Simulation summary

At the r2SCAN molecular dynamics level, the recoil ejection of SiH from the surface of Si(111):H (1 H on each outermost Si) (kick 25° from the outward normal at a random open azimuth to the group SiH as a whole, which has 3 Si-Si bonds to the surface and whose Si lies 1.50 Å below the highest atom, 1.15 nm² cell at 0 K, one trajectory after a recoil of 10.03 eV) shows a surface-normal KE of SiH at 7.88 fs of 7.17 eV, a surface-normal KE of SiH at 15.02 fs of 5.24 eV, a surface-normal KE of SiH at 24.85 fs of 3.10 eV, a surface-normal KE of SiH at 37.5 fs of 1.96 eV, a surface-normal KE of SiH at 52.21 fs of 1.30 eV and a surface-normal KE of SiH at 71.81 fs of 0.87 eV.